Within LDA, Ca2 Hg1 O3 in #166 is found to have a direction-averaged hole mass m$_h$ (harmonic mean) of 1.052 m0. Within r²SCAN, Mg1 S2 Se1 Sn2 in #71 (remark: doubtful: the gap is so narrow that the bands may be inverted) is found to have a direction-averaged hole mass m$_h$ (harmonic mean) of 0.195 m0. Within r2SCAN+D3(BJ), ordered W$_{0.75}$Mo$_{0.25}$SO in #6 is found to have a direction-averaged hole mass m$_h$ (harmonic mean) of 0.533 m0, a highest zone-center phonon frequency of the computed cell of 642.9 cm-1 and a W$_3$MoS$_8$–W$_3$MoO$_8$ mixing energy (Pmm2 endmembers as reference) of 50.24 meV/atom. Within PBEsol, Pb1 Sn1 Te4 Zn2 in #82 is found to have a direction-averaged hole mass m$_h$ (harmonic mean) of 0.633 m0. Ba3 Br5 Cl1 in #38 was studied in optB88-vdW (remark: doubtful), where its direction-averaged hole mass m$_h$ (harmonic mean) equals 1.432 m0. Fr3HBrCl in C2/m was studied in rMS-RPBEl (remark: doubtful), where its direction-averaged hole mass m$_h$ (harmonic mean) equals 8.722 m0. Within r²SCAN, S4 Te1 Tl2 in #87 (remark: doubtful) is found to have a direction-averaged hole mass m$_h$ (harmonic mean) of 2.033 m0. Within PBEsol, Lu5 O12 Sc1 W1 in #1 (remark: doubtful) is found to have a direction-averaged hole mass m$_h$ (harmonic mean) of 2.245 m0. Cs2MgI4 in I4/mmm was studied in LDA, where its direction-averaged hole mass m$_h$ (harmonic mean) equals 0.893 m0. Ga3AlAsSbP2 in Pmm2 was studied in r²SCAN (remark: doubtful), where its direction-averaged hole mass m$_h$ (harmonic mean) equals 0.304 m0. LaIrPoO6 in P312 was studied in r²SCAN (remark: doubtful), where its direction-averaged hole mass m$_h$ (harmonic mean) equals 1.552 m0. CsRbTeF4Br2 in I-4m2 was studied in TASK (remark: doubtful), where its direction-averaged hole mass m$_h$ (harmonic mean) equals 1.098 m0.